Ag2Mg2SeO6 (C2/m, monoclinic) | r2SCAN meta-GGA | mean Ag Bader volume 21.7 Å3 | mean Mg Bader volume 4.6 Å3 | mean Se Bader volume 6.4 Å3 | mean O Bader volume 13.5 Å3
Y2TaRu3 (Cmmm, orthorhombic) | r2SCAN meta-GGA | mean Y Bader volume 13.9 Å3 | mean Ta Bader volume 14.4 Å3 | mean Ru Bader volume 22.3 Å3
ZnCo2Cl6 (C2/c, monoclinic) | r2SCAN+U+rVV10 | mean Zn Bader volume 12.3 Å3 | mean Co Bader volume 12.6 Å3 | mean Cl Bader volume 30.5 Å3
Cu2S2O7 (C2/c) | r2SCAN meta-GGA | mean Cu Bader volume 16.2 Å3 | mean S Bader volume 3.8 Å3 | mean O Bader volume 15.5 Å3